## BaLi₃Nb₄O₁₂ in Im-3, #204, neutral O vacancy (V(O)), 40-atom cell, from the pure elements
DFT-HSE06 results
remark: doubtful: it includes the strain energy of another functional's geometry
defect formation energy: 6.2 eV

## Nb3C2 in R-3c, (0001) surface, 15.0 Å film
DFT-HSE06 results
calculated band gap: 0.0 eV

## CaFMgO₄P in C2/c, #15, neutral P vacancy (V(P)), 48-atom cell, from the pure elements
DFT-PBEsol results
defect formation energy: 12.7 eV

## Bi₂O₆S in C2/c, #15, H-on-O substitution (H(O)) (site 1 of 3), 4.17% H
ωB97X results
remark: doubtful
calculated largest energy gap near the Fermi level: 6.005 eV